First-principles data

Rb2PdH4 in I4/mmm | LDA | calculated band gap 2.4 eV
Ge2 Ni1 Y1 in No. 63, (100)-oriented surface, 6.1 Å film | PBEsol | calculated band gap 0.0 eV
Pt1 Te1 Y2 in No. 160, (11-20)-oriented surface, 10.3 Å film | HSE06 | calculated band gap 0.0 eV
Cs2KRhCl6 in Fm-3m, (110) surface, 11.2 Å film | HSE06 | calculated band gap 3.1 eV
C2 Ru1 U2 in No. 139, (001)-oriented surface, 6.2 Å film | PBEsol | calculated band gap 0.0 eV
Co5 Ge4 Hf1 Pd1 in No. 38 | HISS | calculated band gap 0.0 eV
As1 In1 Na1 in No. 2 | PBEsol | calculated band gap 0.2 eV
Mg2Ni3As in P63/mmc | PBEsol | calculated band gap 0.0 eV
Cl2 P1 Rh1 in No. 156, ultrathin sheet, 1 layer | r²SCAN+D3(BJ) | calculated band gap 2.3 eV
VMoNi8 in P4/m | r²SCAN | calculated band gap 0.0 eV
Mo4 Nb2 W3 in No. 164, (10-10)-oriented surface, 7.7 Å film | HISS+SOC | calculated band gap 0.0 eV
Ru2 Sn1 U2 in No. 127, (100)-oriented surface, 11.2 Å film | HSE06 | calculated band gap 0.0 eV